ScAu4 in I4/m, (001) surface, 4.0 Å film by HSE03 (remark: doubtful: it includes the strain energy of another functional's geometry) => surface energy 1.3 J/m2
body-centered cubic gold, Sb_{Au}, 1/32 substitution by r²SCAN+rVV10 => energy of substitution 0.6 eV
Ge₂Si₁₃C in Cm by DFT (r2SCAN) => density of states within about 0.4 eV of the Fermi energy 0.043 states/eV per atom
PtPdSe4 in C2/m by SevenNet-l3i5 (machine-learned potential) (remark: doubtful: it includes the strain energy of another functional's geometry) => ΔEf -0.3 eV/atom
PtSn₃S₆Se₂ in P3m1 by r²SCAN+D3(BJ) => calculated largest spacing between adjacent energy levels near the Fermi level 0.549 eV, calculated HOMO-LUMO gap 0.549 eV
In₈N₃As₅ in I4̄m2 by DFT (r2SCAN) => density of states within about 0.4 eV of the Fermi energy 0.192 states/eV per atom
rubidium tin bromide (RbSn₂Br₅) in Fmmm, K atom occupying a Rb lattice site, 1 in 4 by DFT (r2SCAN) => energy of substitution 0.2 eV
CuGdOSe in P4/nmm, (100) face, 3.9 Å slab by DFT (r2SCAN) => EA 3.0 eV
TiZrHf₂O₈ in P4̄2m, neutral Hfᵢ, relative to the pure elements, supercell of 24 atoms by SevenNet-0 (machine-learned potential) => defect formation energy 3.1 eV
GeSi₃C₃Sn in P1, As_{C} (site 6 of 6), 1/12 substitution by DFT (r2SCAN) => cell parameter a 3.373 Å, lattice constant b 6.047 Å, length of lattice vector c 11.86 Å, avg. dopant–NN distance (4 neighbors) 2.375 Å, relative change in volume per atom 4.505 %
Ga₃In₅Se₆S₂ in P3m1 by r²SCAN+D3(BJ) => cell parameter a 3.878 Å, length of lattice vector c 33.04 Å
Al₉NiMo₂ in P1, neutral Mo_{Al} (site 5 of 5), relative to the pure elements, supercell of 36 atoms by MS-B86bl (remark: doubtful: it includes the strain energy of another functional's geometry) => defect formation energy 0.6 eV
Cd₂Pb₄O₄BrCl₃ in P1 by DFT (LDA) => electron effective mass m* 0.44 m_0
NiMg₂S₂O₂ in Cmmm by PBEsol+SOC => magnetic moment 0.1 μB per atom
TiMn2Al in Fm-3m by DFT (r2SCAN) (remark: doubtful) => cell parameter a 5.988 Å
Ta₃Hf₂ in C2/m by LDA (VWN) => density of states within about 0.2 eV of the Fermi energy 1.252 states/eV per atom
Pt₁₄FeMo in P4/mmm, neutral V_{Pt} (site 4 of 5), periodic cell with 32 atoms by HISS => density of states within about 0.4 eV of the Fermi energy 0.504 states/eV per atom, spin polarization ratio near the Fermi energy -20.65 %, total magnetization of the cell 15.73 μB, maximum atom-resolved spin moment 3.894 μB
Mg2Cd2ZnTe5 in I-4m2, neutral Te vacancy (next to 4 Cd), 50-atom cell, from the pure elements by vdW-DF-C09 (remark: doubtful: it includes the strain energy of another functional's geometry) => defect formation energy 2.6 eV
hexagonal delafossite CuYO₂ by r²SCAN+SOC => calculated largest spacing between adjacent energy levels near the Fermi level 2.971 eV, calculated HOMO-LUMO gap 2.971 eV; vs measured: CuYO2 (phase not stated): optical gap 3.5 eV
OsCs₂Cl₅Br in I4mm, (100) face, 14.6 Å slab by DFT (PBEsol) => magnetic moment 0.2 μB per atom
HfCu₂BaSe₄ in I222 by DFT (r2SCAN) => volume 27 Å³/atom
UOS in P4/nmm, (100) surface, 7.5 Å film by DFT (PBEsol) (remark: doubtful) => E_vac − EF 3.9 eV
Nb₄Ta₃Zr in P4/mmm, Ti_{Zr}, 1/4 substitution by DFT (PBEsol) => energy of substitution -0.2 eV
Sc4Pd2CuGa in R-3m, Ge substituting for Ga, 1 in 4 by BEEF-vdW (remark: doubtful: it includes the strain energy of another functional's geometry) => energy of substitution -0.2 eV
Sn₃TiS₃Se₅ in Pm, 2D sheet, 1 monolayer by HSE06+D3 => calculated minimum direct band gap 1.032 eV
Ga₂Zn₅La in Immm, (010) face, 14.1 Å slab by HSE12s => calculated band gap 0.0 eV
YPdGa2 in Cmcm, (010) surface, 10.0 Å film by hybrid DFT (HSE06) => calculated band gap 0.0 eV
AgMgCa₂Sr₂ in P1̄ by DFT (PBEsol) (remark: doubtful: the cell and its end members may not have kept one structure) => ΔE_mix vs. C2/m SrCaAg and C2/m SrCaMg 15.31 meV atom⁻¹
Rh₃Cr in P6̄m2, (112̄0) face, 8.0 Å slab by DFT (r2SCAN) => E_vac − EF 4.4 eV
LiMnBO3 in P-6 by HSE12s (remark: not the ground state) => calculated largest spacing between adjacent energy levels near the Fermi level 4.418 eV, calculated HOMO-LUMO gap 4.418 eV, maximum atom-resolved spin moment 4.399 μB
NiMnSTe in R3m, 2D sheet, number of layers: 2 by DFT (LDA) => magnetic moment 0.8 μB per atom
Zn₄Ba₄N in I4/mmm, neutral V_{N}, periodic cell with 36 atoms by OFR2 => density of states within about 0.4 eV of the Fermi energy 0.767 states/eV per atom